First-principles data

Calculations on an extra Au atom in amorphous InGaZnO4 (charge +1, mean over cells' lowest sites) with r2SCAN meta-GGA (remark: this method missed its lab check; a learned potential made the glass) yield a shortest Au–X distance (X = any atom) of 2.00 Å.

Calculations on one Au interstitial in FSG (SiOF) with 7% F (charge state +1, averaged over the lowest-energy site in each cell) with r2SCAN meta-GGA (remark: this method missed its lab check; the glass is a bond-switching model) yield a shortest Au–X distance (X = any atom) of 2.06 Å.